Q: What does PET-OMat-S (machine-learned potential) give for orthorhombic C1 N3 V4 (Cmm2)?
A: The lowest ω_opt(Γ) (< 0 if imaginary) is 299.4 cm-1.

Q: What does DFT-PBEsol give for rhombohedral Cu1 Lu1 O2 (R-3m) (+2% biaxial strain parallel to (10-10))?
A: The lowest ω_opt(Γ) (< 0 if imaginary) is 109.0 cm-1.

Q: What does DFT-PBEsol give for tetragonal Ga2 Mg1 Ti1 (P4/mmm)?
A: The lowest ω_opt(Γ) (< 0 if imaginary) is 145.2 cm-1, the phonon-limited in-plane resistivity ρab at 300 K is 10.85 μΩ·cm, the c-axis ρe-ph at 300 K is 9.427 μΩ·cm, the electron-phonon coupling constant λ is 0.174 and the mean free path of electrons at 300 K is 15.02 nm.

Q: What does DFT (r2SCAN) give for trigonal As1 In6 P2 Sb3 (P3m1)?
A: The lowest ω_opt(Γ) (< 0 if imaginary) is 25.17 cm-1.

Task: estimate the N12 result for cubic Au1 In1 Sn1 (F-43m).
Answer: lowest ω_opt(Γ) (< 0 if imaginary) 112.3 cm-1

Task: estimate the DFT-PBEsol result for Al2AsBi (I-42d).
Answer: lowest ω_opt(Γ) (< 0 if imaginary) 52.49 cm-1, directionally averaged lattice thermal conductivity κL at 300 K 13.90 W/m-K, κph(300 K) perpendicular to the c axis 14.57 W/m-K, lattice thermal conductivity κL along c at 300 K 12.57 W/m-K and κl,avg (300 K, no isotope scattering) 13.90 W/m-K

Task: estimate the DFT (r2SCAN) result for monoclinic Cu2 In1 O4 Sc1 (P2/m).
Answer: lowest ω_opt(Γ) (< 0 if imaginary) 45.17 cm-1, directionally averaged lattice thermal conductivity κL at 300 K 19.67 W/m-K and κl,avg (300 K, no isotope scattering) 20.06 W/m-K

Q: What does hybrid DFT (HSE06) give for hexagonal Ge1 Sn1 Sr2 Zn2 (P-6m2)?
A: The lowest ω_opt(Γ) (< 0 if imaginary) is 66.57 cm-1.